Calculated properties

Crystal, Space group, System, Functional, Remark, Result
W(CH3)2* → W(CH3)* + CH3* on Si-terminated tetragonal WSi2(112), -, -, rev-vdW-DF2, "this method missed its lab check; no saddle, as the path falls straight to the products; the top lies below the separated reactants or products", ΔE_max of the proposed path vs. adsorbed reactant -0.07 eV
α-aluminum oxide, R-3c, "nearest-neighbor N_O–H_i pair, charge +1, spin 1/2, about C1 symmetry, nucleus: O with 4 Al at 1.86 to 2.00 Å, 2.68 Å from the atom with the most spin", DD-PBE0 on HSE06 geometries, -, isotropic hyperfine interaction with the oxygen-17 nucleus -6.35 MHz; electron–nuclear dipolar coupling constant T for ¹⁷O (A∥ = A_iso + 2T) -6.08 MHz; ¹⁷O CQ 2.17 MHz; net unpaired spin inside the atomic Voronoi polyhedron 0.032 electrons
aqueous-phase reaction of F⁻ with GeH(SiH3)F-H (SiGe cluster model) that breaks the Ge-H bond, -, "3 further explicit waters, etchant at 1 mol/L, associative path", LC-ωPBE-D3(BJ)/SMD//B3LYP-D4, this method missed its lab check; ωB97M-V's barriers for Ge and SiGe are far above those from measured etch rates, largest free energy barrier at 25 °C measured from the reactants or any preceding minimum 147.6 kJ mol⁻¹; common logarithm of the transition-state theory (TST) rate per bond per second in 1 molar etchant at 25 °C -13.1
amorphous In-Ga-Zn-O (In:Ga:Zn = 4:2:3), -, "In atom (bonded to 5 O; 3.92 Å from the defect) at an O vacancy (charge 0; the missing O was bonded to 2 In and 2 Zn; nearest metals In at 2.1 Å, Zn at 2.1 Å, Zn at 2.6 Å, In at 3.2 Å and In at 3.5 Å)", DFT-r2SCAN, "such values missed their lab check, which had only other elements; a learned potential made the glass; it may ionize in a larger cell; includes a lasting rearrangement of the glass", C_Q(¹¹⁵In) 193 MHz; quadrupole asymmetry parameter η 0.74